Computed values

r²SCAN+U predicts that Cu5O4 in Pmmm, orthorhombic has a density of 6.29 g/cc and a signed distance to the hull of all other phases (positive above) of 49 meV atom⁻¹. DFT-r2SCAN gives YCu3O3 in P2/c, monoclinic a density of 5.75 g/cc, a signed distance to the hull of all other phases (positive above) of 56 meV atom⁻¹ and an atomization energy per atom of 5.13 eV per atom. r²SCAN+U gives CrV2O6 in P42/mnm, tetragonal a density of 4.72 g/cc, a signed distance to the hull of all other phases (positive above) of 43 meV atom⁻¹ and a D(EF) of 0.08 per eV per atom. DFT-r2SCAN gives BaSr5As3 in C2/c, monoclinic a density of 3.86 g/cc, a signed distance to the hull of all other phases (positive above) of 29 meV atom⁻¹ and an atomization energy per atom of 3.29 eV per atom. r²SCAN+rVV10 predicts that Ti2CO2 in Pmn21, orthorhombic has a density of 4.53 g/cc, a signed distance to the hull of all other phases (positive above) of 81 meV atom⁻¹, an atomization energy per atom of 7.02 eV per atom and a D(EF) of 0.07 per eV per atom. DFT-r2SCAN gives Ag3O in R-3 a density of 9.23 g/cc, an atomization energy per atom of 2.95 eV per atom and a D(EF) of 0.15 per eV per atom. DFT-r2SCAN predicts that YPdRuO5 in Pnma, orthorhombic has a density of 6.08 g/cc, a signed distance to the hull of all other phases (positive above) of 146 meV atom⁻¹ and an atomization energy per atom of 5.32 eV per atom. DFT-r2SCAN predicts that Zr3BN5 in Pnma, orthorhombic has a density of 5.60 g/cc, a signed distance to the hull of all other phases (positive above) of 56 meV atom⁻¹ and an atomization energy per atom of 6.90 eV per atom. DFT-r2SCAN predicts that KTmAgO2 in R-3m, rhombohedral has a density of 6.41 g/cc, a signed distance to the hull of all other phases (positive above) of 302 meV atom⁻¹ and a D(EF) of 0.12 per eV per atom. r²SCAN+rVV10 gives Mn5PtAs2 in P-4m2, tetragonal a density of 8.43 g/cc, a signed distance to the hull of all other phases (positive above) of 39 meV atom⁻¹, an atomization energy per atom of 4.13 eV per atom and a D(EF) of 0.31 per eV per atom. DFT-r2SCAN predicts that Mn4AlSnGe in P4/nmm, tetragonal has a density of 6.55 g/cc, a signed distance to the hull of all other phases (positive above) of 71 meV atom⁻¹, an atomization energy per atom of 3.49 eV per atom and a D(EF) of 0.55 per eV per atom. DFT-r2SCAN gives ZrFe2Si2 in I4/mmm, tetragonal a density of 6.03 g/cc, a signed distance to the hull of all other phases (positive above) of -11 meV atom⁻¹, an atomization energy per atom of 5.43 eV per atom and a D(EF) of 0.26 per eV per atom.